At the HISS level, an oxygen vacancy close to the interface between amorphous SiO2 and (010) β-Ga2O3 (4.3 Å into the amorphous SiO2 from interface 1, at a site bonded to 2 Si) (remark: one site in one model; a metastable level in HSE06; a nearby site is lower; a lower state of another sort isn't counted; not converged with the cell's size; the same calculation in HSE06 missed its lab check) shows a (+2/+1) trap energy level above the β-Ga2O3 valence band (E_T − E_V) of 3.96 eV.